Zn$_{4}$InGaO$_{7}$ (space group P6$_{3}$/mmc, #194), +1% axial strain in the [1-100] direction | DFT-PBEsol | E(ε) − E(0) 0.516 meV atom⁻¹ | tension-positive uniaxial stress 1.418 GPa
sphalerite (ZnS), +1% isotropic strain within the (110) plane | Stillinger-Weber (force field) | E(ε) − E(0) 1.176 meV atom⁻¹ | avg. in-plane stress (+ = tension) 0.947 GPa
SiGe (space group Imm2, #44), -1.6% isotropic strain within the (001) plane | DFT-PBEsol | E(ε) − E(0) 5.432 meV atom⁻¹ | avg. in-plane stress (+ = tension) -2.456 GPa
B3N2As (space group I-4m2), +1.5% uniaxial strain along [110] | SCAN | E(ε) − E(0) 2.567 meV atom⁻¹ | tension-positive uniaxial stress 7.028 GPa
A-type Y$_{2}$O$_{3}$ (space group P-3m1, #164), +1.6% isotropic strain within the (0001) plane | PET-MAD-S 1.6 (machine-learned potential) | E(ε) − E(0) 6.166 meV atom⁻¹ | avg. in-plane stress (+ = tension) 4.401 GPa
GaAl2N3 (space group P-3m1), -1% uniaxial strain along [11-20] | MACE-MPA-0 (machine-learned potential) | E(ε) − E(0) 1.134 meV atom⁻¹ | tension-positive uniaxial stress -4.196 GPa
CsLi$_{2}$BiBr$_{6}$ (space group R-3, #148), +1% isotropic strain within the (10-10) plane | SevenNet-0 (machine-learned potential) | E(ε) − E(0) 0.398 meV atom⁻¹ | avg. in-plane stress (+ = tension) 0.166 GPa
Cs$_{2}$SrF$_{4}$ (space group I4/mmm, #139), -1% isotropic strain within the (001) plane | DFT (r2SCAN) | E(ε) − E(0) 1.151 meV atom⁻¹ | avg. in-plane stress (+ = tension) -0.790 GPa
Si2CN4 (space group Aea2), +0.75% shear strain between [001] and [100] | DFT-PBEsol | E(ε) − E(0) 0.188 meV atom⁻¹ | tangential stress 0.598 GPa
TiIrZnAl (space group F-43m), -3% uniaxial strain along [111] | PET-OMat-S (machine-learned potential) | E(ε) − E(0) 12.00 meV atom⁻¹ | tension-positive uniaxial stress -9.137 GPa
HfO$_{2}$ (space group Pca2$_{1}$, #29), -3% axial strain in the [001] direction | vdW-DF3-opt2 | E(ε) − E(0) 10.54 meV atom⁻¹ | tension-positive uniaxial stress -9.447 GPa
Sn$_{6}$Si$_{3}$Ge (space group R3m, #160), -0.5% axial strain in the [11-20] direction | DFT (r2SCAN) | E(ε) − E(0) 0.120 meV atom⁻¹ | tension-positive uniaxial stress -0.335 GPa
Cu$_{3}$Ni$_{3}$Sn$_{2}$ (space group Fmmm, #69), -3% isotropic strain within the (100) plane | PET-OMat-S (machine-learned potential) | E(ε) − E(0) 10.44 meV atom⁻¹ | avg. in-plane stress (+ = tension) -4.706 GPa
monoclinic Ga$_{2}$O$_{3}$, -1.2% isotropic strain within the (100) plane | DFT (r2SCAN) | E(ε) − E(0) 2.489 meV atom⁻¹ | avg. in-plane stress (+ = tension) -3.182 GPa
TiP$_{2}$O$_{6}$F$_{2}$ (space group P-3m1, #164), +1.5% isotropic strain within the (0001) plane | rVV10 | E(ε) − E(0) 4.204 meV atom⁻¹ | avg. in-plane stress (+ = tension) 3.450 GPa
HgZn$_{2}$SeTe$_{2}$ (space group Imm2, #44), +0.5% axial strain in the [010] direction | DFT (r2SCAN) | E(ε) − E(0) 0.131 meV atom⁻¹ | tension-positive uniaxial stress 0.291 GPa